Calculated properties

Compound & Space group & Case & observed & Method & Remark & Resistivity at 300 K [μΩ cm] \\
\hline
V2ZnN & #166 & - & - & PBEsol & - & 16.6 \\
MgPt6Zn & #225 & - & - & PBEsol & - & 13.8 \\
Rh2PdAl3 & #123 & - & - & r2SCAN & - & 9.9 \\
SrAg4In & #216 & on the lattice of SrPt4In & - & r2SCAN & - & 17.6 \\
NbVMo & P3m1 & - & - & PBEsol & - & 11.9 \\
AgLaZnIn2 & #107 & - & - & PBEsol & - & 22.9 \\
RbSrMg4 & #216 & - & - & r2SCAN & - & 29.9 \\
Sc2C & #166 & - & - & r2SCAN & doubtful & 50.6 \\
MoNi3Zn2 & #123 & - & - & r2SCAN & - & 14.2 \\
Ba2Zn2SiAl & P-6m2 & - & - & r2SCAN & - & 62.1 \\
TiRhGa & #194 & - & - & r2SCAN & - & 25.6 \\
HfNi4Cu & #216 & - & - & r2SCAN & - & 13.3 \\
TiNi & Pnma & on the lattice of TiIr & unstrained TiNi (phase not stated): resistivity = 100 μΩ cm & r2SCAN & doubtful & 141.3 \\
CuSc2InN & #123 & - & - & PBEsol & - & 21.9 \\
AgLaY & #63 & on the lattice of MgLaY & - & r2SCAN & - & 117.2 \\
ScPt2Zn2Ga2 & R-3m & - & - & r2SCAN & - & 16.7 \\
La2AgCuSi2 & P-6m2 & - & - & PBEsol & - & 45.9 \\
TaRu3 & #221 & - & - & r2SCAN & - & 12.7 \\
ZrAuZn2 & P4/mmm & - & - & PBEsol & - & 36.5 \\
Nb2AlC & #160 & - & Nb2AlC (P63/mmc): resistivity = 29.4 μΩ cm (ceramic) & r2SCAN & - & 15.7 \\
NbV2B6 & #191 & - & - & PBEsol & - & 10.9 \\
Ba2MgCu & #160 & on the lattice of Ba2MgPd & - & PBEsol & - & 49.7 \\
NbPtSi & #129 & - & - & PBEsol & - & 31.9 \\
YTiAl & #129 & on the lattice of YHfAl & - & r2SCAN & - & 98.2 \\